compound & symmetry & functional & result \\
\hline
W5Si3 & I4/mcm & r2SCAN & DOS at EF with SOC 0.49 per eV per atom; cohesive energy including spin-orbit coupling 6.63 eV atom⁻¹ \\
La5Pd2Bi & I4/mcm, tetragonal & r2SCAN & DOS at EF with SOC 0.92 per eV per atom \\
Ir6Al2B & Fm-3m, cubic & r2SCAN & DOS at EF with SOC 0.56 per eV per atom; cohesive energy including spin-orbit coupling 6.16 eV atom⁻¹ \\
Ti2Ta3B6 & Cmmm, orthorhombic & r2SCAN & DOS at EF with SOC 0.19 per eV per atom; cohesive energy including spin-orbit coupling 7.21 eV atom⁻¹ \\
PdCu6Au & P4/mmm, tetragonal & r2SCAN & DOS at EF with SOC 0.24 per eV per atom \\
NiRh2Ir & C2/m, monoclinic & r2SCAN & DOS at EF with SOC 1.00 per eV per atom; cohesive energy including spin-orbit coupling 5.36 eV atom⁻¹ \\
NiPtCuSn & F-43m, cubic & r2SCAN & DOS at EF with SOC 0.47 per eV per atom \\
HfTiSn & P-62m, hexagonal & r2SCAN & DOS at EF with SOC 0.52 per eV per atom \\
CrHf3Te8 & R-3m, rhombohedral & r2SCAN+rVV10 & DOS at EF with SOC 0.21 per eV per atom \\
Ba2Au3ZnSb4 & P-4m2, tetragonal & r2SCAN+rVV10 & DOS at EF with SOC 0.22 per eV per atom \\
ScHf2NbN4 & P2/m, monoclinic & r2SCAN & DOS at EF with SOC 0.31 per eV per atom; cohesive energy including spin-orbit coupling 7.01 eV atom⁻¹ \\
La2Rh3AuSn4 & P-4m2, tetragonal & r2SCAN & DOS at EF with SOC 0.66 per eV per atom \\
Cu2Au3Zn4 & Immm, orthorhombic & r2SCAN & DOS at EF with SOC 0.33 per eV per atom \\
MnRh5Pt2 & I4/mmm, tetragonal & r2SCAN & DOS at EF with SOC 1.16 per eV per atom; cohesive energy including spin-orbit coupling 5.11 eV atom⁻¹ \\
Sc2Zr2CBi2 & I4/mmm, tetragonal & r2SCAN & DOS at EF with SOC 0.66 per eV per atom \\
Y3IrPt2In2Sn & Amm2 & r2SCAN & DOS at EF with SOC 0.61 per eV per atom \\
Ba2C2I & P-1, triclinic & r2SCAN+rVV10 & DOS at EF with SOC 0.30 per eV per atom \\
Rb2InBiH & P21/m, monoclinic & r2SCAN+rVV10 & DOS at EF with SOC 0.11 per eV per atom \\
BiSn2Te4 & Fdd2, orthorhombic & r2SCAN+rVV10 & DOS at EF with SOC 0.32 per eV per atom \\
Tl2MgV3F12 & C2/m, monoclinic & r2SCAN+U & DOS at EF with SOC 0.16 per eV per atom \\
LaSc2NiIr2Sn3 & Amm2, orthorhombic & r2SCAN & DOS at EF with SOC 0.41 per eV per atom \\
NiPt & P2/m & r2SCAN & DOS at EF with SOC 0.61 per eV per atom; cohesive energy including spin-orbit coupling 4.95 eV atom⁻¹ \\
TiTa5Fe6 & Immm, orthorhombic & r2SCAN & DOS at EF with SOC 0.61 per eV per atom; cohesive energy including spin-orbit coupling 5.91 eV atom⁻¹ \\
PtCu2Au & Fm-3m, cubic & r2SCAN & DOS at EF with SOC 0.32 per eV per atom \\